crystal	case	method	remark	result
reaction Ru(dmbd)* + O* → Ru* + CH3C(CH2)C(CH2)(CH3)O* on Ru(0001)	dmbd: 2,3-dimethylbutadiene	harmonic transition-state theory on rev-vdW-DF2	this method missed its lab check on barriers; the saddle is only one stage's, and another may be higher; DFT didn't follow the whole path	log10 of the forward rate coefficient in s⁻¹ per surface site at 200 °C, for unit coverages of the reactants -15.3; log10 of the forward rate coefficient in s⁻¹ per surface site at 300 °C, for unit coverages of the reactants -10.6; log10 of the forward rate coefficient in s⁻¹ per surface site at 400 °C, for unit coverages of the reactants -7.3; base-10 logarithm of the per-site reverse rate constant in s⁻¹ at 300 °C and unit coverages 0.9
Ti adatom on freestanding monolayer 1T-PtSe2	-	r2SCAN+rVV10+SOC	the same atoms are lower as another defect; such values missed their lab check	E(+1/0) - E_VBM -0.09 eV; E_CBM - E(+1/0) 1.49 eV; position of the +1/0 defect transition level relative to E_vac -5.84 eV; E(0/-1) - E_VBM 2.02 eV; E_CBM - E(0/-1) -0.63 eV; position of the 0/-1 defect transition level relative to E_vac -3.73 eV
reaction MoO2(acac)2(g) + 4 HCHO(g) → Mo(s) + 2 C2H2(g) + 10 CO(g) + 9 H2(g)	acac: acetylacetonate	optB88-vdW//rev-vdW-DF2	this method missed its lab check, putting depositions too far uphill	electronic energy of reaction 16.49 eV; thermodynamic driving force as ΔG of reaction at 200 °C, each gas at 1 bar 3.47 eV; thermodynamic driving force as ΔG of reaction at 300 °C, each gas at 1 bar 1.24 eV; thermodynamic driving force as ΔG of reaction at 400 °C, each gas at 1 bar -1.01 eV
α-quartz germania	N substituting for O, charge 0, spin 1/2, about C1 symmetry, nucleus: O with 2 Ge at 1.74 to 1.75 Å, 2.84 Å from the atom with the most spin	hybrid DFT (HSE06)	-	isotropic hyperfine interaction with the oxygen-17 nucleus -0.33 MHz; ¹⁷O anisotropic hfi parameter (A∥ − a)/2 -2.53 MHz; ¹⁷O nuclear quadrupole coupling e²Qq/h -7.44 MHz; asymmetry of the EFG tensor 0.55; N↑ − N↓ in the atom's Voronoi cell 0.011 electrons; p-orbital spin population in the atom's PAW sphere 0.010 electrons
a-SiO2 with an OH site density of 4.1 sites/nm²	reaction O-[C5H13O2Si]* + HfCl4 → O-HfCl3* + [C5H13O2Si]Cl at a full inhibitor layer of trimethoxy(propyl)silane (bound by Si(nPr)(OMe)3 + H* → SiC5H13O2* + CH4O; 2.8 per nm²), less one molecule per cell,, 1.45 nm² cell	optB88-vdW//r2SCAN+rVV10	not checked against measurements; one patch of a glass that a learned potential made; the separated products may be too high; the slab has a lower form	reaction energy including product desorption, relative to the separated reactants 0.08 eV
the gas-phase reaction BiMe3 → BiMe2 + Me	-	CCSD(T)//PBE0-D3(BJ)	not checked against measurements	ΔH_diss(298 K) of the bond 214.6 kJ mol⁻¹
low-density a-InGaZnO4 (ρ = 5.53 g/cm³)	Zn atom (bonded to 4 O; 3.77 Å from the defect) at an O vacancy (charge +2; the missing O was bonded to 3 In; nearest metals In at 2.3 Å, In at 2.4 Å, In at 3.0 Å, Ga at 3.5 Å and In at 3.6 Å)	LAK on r2SCAN geometries	such values missed their lab check; a learned potential made the glass; includes a lasting rearrangement of the glass; the sign means little, as η is near 1	⁶⁷Zn quadrupolar coupling constant C_Q 24.6 MHz
amorphous In-Ga-Zn-O (In:Ga:Zn = 5:1:3)	O atom (bonded to 1 In and 3 Zn; 3.78 Å from the defect) at interstitial H (charge -1; as H on metal; nearest metals In at 1.8 Å, In at 2.3 Å, In at 2.4 Å, Zn at 2.7 Å and In at 3.4 Å)	HSE06 on r2SCAN geometries	such values missed their lab check; a learned potential made the glass; usually not the lowest form at this charge; includes a lasting rearrangement of the glass	¹⁷O QCC (C_Q) 2.70 MHz
bismuth at the coincidence-lattice interface of copper (111) with the oxygen-terminated (0001) face of α-phase Al2O3	most stable site, one solute atom per 0.72 nm², matched at 13:4 surface cells, rotated by 13.9°, Al2O3 strained by -4.2% and -4.2%	DFT (r2SCAN)	an idealized interface, with no sites tried inside the Al2O3; the host has moments that may be an artifact	minimum Bi-O distance from the solute 2.02 Å; minimum Bi-Cu distance from the solute 2.58 Å; Q_Bader(Bi solute) 1.73 e; Bi solute Voronoi volume 13.1 Å^3
2H-molybdenum disulphide	Zn in an interstitial position	DD-RSH-CAM	a lower state may be missing; this method missed its lab check on levels	E_ZPL (hole capture, initial charge 0) 0.89 eV; reorganization energy for hole capture by the q = 0 defect 0.02 eV; emission maximum assuming radiative hole capture by a center of charge 0 0.87 eV; spectral width of the emission at T = 300 K (h⁺ capture, initial q = 0) 0.07 eV
gaseous MoCl4	name: molybdenum tetrachloride	ωB97M-V//ωB97X-D3(BJ)	-	Mo 4d character of the excess-electron orbital in the relaxed anion 67 %; Cl 3p character of the excess-electron orbital in the relaxed anion 28 %; RMS orbital radius of the additional electron in the relaxed negative ion 1.7 Å
CH3N(C)CCHN(CH2)CH2* → CH2N(CH2)CHC* + CH3NC* step on the Ni-terminated (100) facet of δ-Ni2Si, indexed with b < a < c	-	rev-vdW-DF2	this method missed its lab check	barrier height from the adsorbed reactant to the transition state 1.02 eV
gas-phase dissociative electron attachment e⁻ + ZrCl3(OiPr) → ZrCl3⁻ + OiPr	-	r2SCAN-D4//ωB97X-D3(BJ)	not checked against measurements; a ground state's spin is unsure	0 K thermochemical threshold energy 3.66 eV
L12-ordered Au3Cu	-	r2SCAN+SOC + Boltzmann transport	the same calculation in r2SCAN missed its lab check	electron mean free path at 295 K, ρλ/ρ_ph 18.0 nm; current-weighted average mean free path of electrons at 295 K 20.2 nm
indium zinc oxide (amorphous, 1 In per 5 Zn)	Zn atom (bonded to 5 O; 3.44 Å from the defect) at interstitial H (charge -1; as H on metal; nearest metals Zn at 1.7 Å, Zn at 1.9 Å, In at 2.5 Å, Zn at 2.6 Å and Zn at 2.7 Å)	LAK on r2SCAN geometries	such values missed their lab check; a learned potential made the glass; usually not the lowest form at this charge	⁶⁷Zn quadrupolar coupling constant C_Q 20.5 MHz
TaN(110)/FE-Hf0.5Zr0.5O2(001) (Pca2_1)/TaN(110) junction at zero bias (short circuit)	8 cation planes thick, ordered alloy, rock-salt TaN strained to fit the film, abrupt single-domain model, polarization counted from cubic fluorite, at the interface that the polarization points toward	r2SCAN+rVV10	not checked against measurements; the film reconstructed here	interface distance d from the film's terminal cations to the electrode's first atomic layer 2.23 Å; corrugation of the electrode plane nearest the film 0.67 Å; area-normalized Bader charge of the adjacent half-electrode 0.33 e/nm²; avg. Bader charge, outermost film O -1.33 e; max. height of film O above the film's terminating cation layer 1.01 Å